Calculated properties

| compound | system | method | remark | isotropic hyperfine coupling constant of ¹⁷⁷Hf [MHz] | ¹⁷⁷Hf dipolar HFC A$_{dip}$ (A∥ = A$_{iso}$ + 2A_dip) [MHz] |
|---|---|---|---|---|---|
| baddeleyite-type HfO$_{2}$ | vacancy on the Hf sublattice, charge +1, spin 1/2, about C1 symmetry, nucleus: Hf with 7 O at 2.03 to 2.19 Å, 2.18 Å from the atom with the most spin | r2SCAN on HSE06 geometries | a lower, rearranged state exists; the state is in doubt; the isotropic part lacks core polarization | -21.1 | -0.64 |